Calculations on a full inhibitor layer of 1,3-diisopropylimidazol-2-ylidene (bound by IiPr + H* → C9H17N2*) on amorphous SiO₂ with 4.1 OH per 100 Å² of surface (surface cell area 1.45 nm², 0.7 molecules nm⁻²) with r2SCAN+rVV10 (remark: one more molecule would fit; one patch of a glass that a learned potential made; the slab has a lower form) yield a fraction of the surface shadowed by the molecules' van der Waals spheres of 0.36, a maximum pinhole diameter of 8.3 Å and an average layer height above the surface, taken at the molecules' uppermost atoms of 3.5 Å. Calculations on an inhibitor layer of chlorotrimethylsilane (bound by SiMe3Cl + H* → SiC3H9* + HCl) on a-Si₃N₄ with 4.3 NH₂/nm² and 4.3 NH/nm² (surface cell area 1.16 nm², 0.9 molecules nm⁻²) with r2SCAN+rVV10 (remark: one patch of a glass that a learned potential made; the slab has a lower form; this layer may not form) yield a fraction of the surface shadowed by the molecules' van der Waals spheres of 0.28, a maximum pinhole diameter of 8.3 Å and an average layer height above the surface, taken at the molecules' uppermost atoms of 3.4 Å. With r2SCAN+rVV10, we obtain for an inhibitor layer of hexafluoroacetylacetone (enol) (bound by Hhfac → C5HO2F6* + ½ H2) on clean TiN(100) (surface cell area 1.78 nm², 0.6 molecules nm⁻²) a fraction of the surface shadowed by the molecules' van der Waals spheres of 0.26, a maximum pinhole diameter of 9.9 Å and an average layer height above the surface, taken at the molecules' uppermost atoms of 4.1 Å. With r2SCAN+rVV10, we obtain for an inhibitor layer of p-toluidine (bound by toluidine → C7H8N* + ½ H2) on bare Ru(0001) surface (surface cell area 1.57 nm², 0.6 molecules nm⁻²) a fraction of the surface shadowed by the molecules' van der Waals spheres of 0.28, a maximum pinhole diameter of 7.6 Å and an average layer height above the surface, taken at the molecules' uppermost atoms of 4.0 Å. Calculations on an inhibitor layer of benzotriazole (bound by benzotriazole → C6H5N3*) on bare Mo(110) surface (surface cell area 1.54 nm², 0.7 molecules nm⁻²) with r2SCAN+rVV10 (remark: sensitive to the site) yield a fraction of the surface shadowed by the molecules' van der Waals spheres of 0.29, a maximum pinhole diameter of 7.6 Å and an average layer height above the surface, taken at the molecules' uppermost atoms of 2.9 Å. Calculations on an inhibitor layer of 1-hexene (bound by BuCHCH2 → C6H11* + ½ H2) on bare Cu(111) surface (surface cell area 1.48 nm², 0.7 molecules nm⁻²) with r2SCAN+rVV10 yield a fraction of the surface shadowed by the molecules' van der Waals spheres of 0.27, a maximum pinhole diameter of 8.4 Å and an average layer height above the surface, taken at the molecules' uppermost atoms of 4.5 Å.